Calculated properties

At the HSE06 on r²SCAN geometries level, a Zn atom (neighbours O at 1.90, 1.96, 2.02 and 2.14 Å; nearest metal In at 2.82 Å; 1.96 Å from the defect) at an O vacancy (charge +2; the missing O was bonded to 1 In and 3 Zn; nearest metals Zn at 2.0 Å, In at 2.2 Å, Zn at 2.4 Å, Zn at 2.7 Å and Zn at 3.3 Å) in InGaZnO4 in the amorphous phase (remark: such values missed their lab check; a learned potential made the glass; includes a lasting rearrangement of the glass) shows a ⁶⁷Zn quadrupole coupling C_Q (eQV_zz/h) of -23.3 MHz and an EFG tensor asymmetry of 0.77.